DFT results

Crystal & Symmetry & System & Functional & Remark & Result \\
\hline
Mo3ReS4Se4 & P3m1 & I substituting for Se (site 3 of 4), 1 in 12 & HSE06+D3(BJ) & - & substitutional energy 1.72 eV \\
tetragonal Au5In & P4/mmm & gold-site nickel (next to 9 Au and 1 In), substituted fraction x = 1/20 & mBEEF & doubtful: it includes the strain energy of another functional's geometry & substitutional energy 0.41 eV \\
rhombohedral Zr3VSe8 & R-3m & 2D sheet, 1L & HSE06+D3(BJ) & doubtful: the cells may be in different spin or electronic states, so their differences needn't come from the stated change & net magnetic moment μ 0.08 μ_B/atom \\
isoferroplatinum (FePt3) & - & iron-site rhodium, substituted fraction x = 1/8 & r²SCAN & not the ground state; doubtful & substitutional energy 1.06 eV \\